First-principles data

- ZrTiAl6 (P4/mmm): r2SCAN formation energy -0.46 eV/atom
- RuRh2Pt (I-4m2): SevenNet-0 (machine-learned potential) formation energy 0.01 eV/atom
- ZrVRu2 (P4/mmm): PET-OMat-S (machine-learned potential) formation energy -0.35 eV/atom
- Y2LiSi2 (P4/mbm): LDA formation energy -0.74 eV/atom
- Hf2W2N3 (Imm2): r²SCAN+SOC formation energy -0.86 eV/atom
- Sr2ScSbO6 (C2/m): LDA (remark: doubtful: it includes the strain energy of another functional's geometry) formation energy -3.07 eV/atom
- Sr2Sc2Si2PN5 (P1): MACE-MPA-0+D3(BJ) (machine-learned potential) formation energy -1.31 eV/atom
- AgTaCl6 (R-3): PET-OMAD-S+D3(BJ) (machine-learned potential) formation energy -1.19 eV/atom